{"formula": "HgZn₂SSe₂", "sg": "Imm2, no. 44", "xc": "DFT (r2SCAN)", "hole effective mass m_h* harmonically averaged over directions [m₀]": 0.222}